Within r2SCAN+D3(BJ)-ATM, Al(Ge) (site 1 of 5) in Sn5Ge5Si2 in P3m1, no. 156 (1-in-15 replacement) (remark: doubtful: it includes the strain energy of another functional's geometry) is found to have a substitution energy of 0.33 eV.

A vanadium-for-Al substitution in B20 AlPt in P213, no. 198 (1-in-32 replacement) was studied in PBEsol, where its substitution energy equals 1.71 eV.

Within SevenNet-0 (machine-learned potential), Al(Ni) in ZnNi3Si2 in P6/mmm, no. 191 (1-in-18 replacement) is found to have a substitution energy of 0.33 eV.

Fe substituting for Al in NbRu2Al in Fm-3m (1 in 8) was studied in PBEsol, where its substitution energy equals 2.41 eV.

Within SevenNet-l3i5 (machine-learned potential), As(O) (site 1 of 4) in Sn2Sr3O7 in Cmcm, no. 63 (1-in-28 replacement) is found to have a substitution energy of 5.87 eV.

Within PBEsol, Zn substituting for Ga in Ca5Ga2Al in Fmmm (1 in 8) is found to have a substitution energy of 0.63 eV.

Ge(Pt) in In3Pt2 in P-3m1, no. 164 (1-in-12 replacement) was studied in optB88-vdW (remark: doubtful: it includes the strain energy of another functional's geometry), where its substitution energy equals 2.32 eV.

Within r2SCAN, Na substituting for Cu in Cu3N in Pm-3m (1 in 24) is found to have a substitution energy of -0.22 eV.

Ir(Rh) (14-fold site) in Ga4Rh3 in R-3m, no. 166 (1-in-12 replacement) was studied in PBEsol, where its substitution energy equals 0.63 eV.

Al(Si) in CoZrSi in Pnma, no. 62 (1-in-8 replacement) was studied in HSE06, where its substitution energy equals 1.28 eV.

Within PET-MAD-S 1.6 (machine-learned potential), As(Te) in PdTe (palladium monotelluride) in R-3m, no. 166 (1-in-14 replacement) (remark: doubtful: it includes the strain energy of another functional's geometry) is found to have a substitution energy of 0.47 eV.

Within PBEsol, Al substituting for Fe (next to 8 Fe) in D03 Fe3Ga in Fm-3m (1 in 24) is found to have a substitution energy of -0.10 eV.